Computed values

Compound	Symmetry	Method	one-third of the trace of the high-frequency dielectric tensor	Polarization-averaged long-wavelength refractive index	Extraordinary minus ordinary refractive index	experimental value
cubic ZrO2	Fm-3m	r2SCAN+D3(BJ)-ATM	5.315	2.305	0.000	electronic permittivity = 4.8 (cubic), refractive index = 2.17 (cubic); ZrO2 (baddeleyite, P21/c): size of the birefringence = 0.07 (single crystal, at 589 nm)